First-principles data

crystal & symmetry & functional & bulk modulus B [GPa] \\
\hline
La$_{3}$Ag$_{2}$ & No. 69 & PBEsol & 42 \\
TaVIrCo2 & Cmmm & PET-OMat-S (machine-learned potential) & 237 \\